## K3CuP2S7 (P21/c)
r2SCAN+rVV10 results
elastic constant (C44): 7.1 GPa
elastic constant (C55): 8.9 GPa
elastic constant (C66): 1.4 GPa
elastic constant (C15): -2.7 GPa
elastic constant (C25): 0.3 GPa
elastic constant (C35): 0.0 GPa

## Ba12P5N2 (C2/m)
r2SCAN+rVV10 results
elastic constant (C44): 3.3 GPa
elastic constant (C55): 15.0 GPa
elastic constant (C66): 9.3 GPa
elastic constant (C15): -2.2 GPa
elastic constant (C25): 0.8 GPa
elastic constant (C35): 2.9 GPa

## Mg3MoN4 (Pmn21)
r2SCAN meta-GGA results
elastic constant (C44): 67.2 GPa
elastic constant (C55): 71.3 GPa
elastic constant (C66): 58.3 GPa

## EuNaP2O7 (P2_1/c, No. 14)
r2SCAN meta-GGA results
elastic constant (C44): 34.7 GPa
elastic constant (C55): 40.3 GPa
elastic constant (C66): 34.0 GPa
elastic constant (C15): -9.8 GPa
elastic constant (C25): 3.7 GPa
elastic constant (C35): 1.3 GPa

## Au4TiSc (P4/mmm, No. 123)
r2SCAN meta-GGA results
elastic constant (C11): 176 GPa
elastic constant (C12): 146 GPa
elastic constant (C13): 109 GPa
elastic constant (C33): 263 GPa
elastic constant (C44): 56.7 GPa
elastic constant (C66): 106 GPa

## Zn4ZrMg2 (Immm, No. 71)
r2SCAN meta-GGA results
elastic constant (C44): 51.3 GPa
elastic constant (C55): 27.5 GPa
elastic constant (C66): 47.4 GPa

## C7H7CuINO2 (P2_1/c, No. 14)
r2SCAN+rVV10 results
elastic constant (C11): 25.0 GPa
elastic constant (C12): 16.0 GPa
elastic constant (C13): 9.4 GPa
elastic constant (C22): 32.0 GPa
elastic constant (C23): 12.7 GPa
elastic constant (C33): 22.1 GPa

## Rh4GaSi3 (R3)
r2SCAN meta-GGA results
elastic constant (C15): -4.3 GPa

## MgHfO3 (R-3)
r2SCAN meta-GGA results
elastic constant (C11): 308 GPa
elastic constant (C12): 137 GPa
elastic constant (C13): 83.2 GPa
elastic constant (C33): 246 GPa
elastic constant (C44): 75.6 GPa
elastic constant (C14): 12.8 GPa

## Au3ScO6 (P-1)
r2SCAN meta-GGA results
elastic constant (C45): -28.9 GPa
elastic constant (C46): -14.7 GPa
elastic constant (C56): 39.1 GPa

## AlZr3Hf3Sb2 (P-62m, No. 189)
r2SCAN meta-GGA results
elastic constant (C11): 215 GPa
elastic constant (C12): 83.6 GPa
elastic constant (C13): 82.9 GPa
elastic constant (C33): 150 GPa
elastic constant (C44): 72.6 GPa

## InSc2Si (P2_1/m, No. 11)
r2SCAN meta-GGA results
elastic constant (C11): 159 GPa
elastic constant (C12): 42.7 GPa
elastic constant (C13): 47.8 GPa
elastic constant (C22): 150 GPa
elastic constant (C23): 67.5 GPa
elastic constant (C33): 119 GPa